First-principles data

We ran LAK on r2SCAN geometries on an O atom (bonded to 1 Ga and 2 Zn at 1.76 to 1.97 Å) in a-InGaZnO4 at a low density of 5.53 g/cm³ (pristine, quenched model 7) (remark: such values missed their lab check; a learned potential made the glass; the sign means little, as η is near 1) and found that its quadrupole coupling C_Q of ¹⁷O is 4.62 MHz.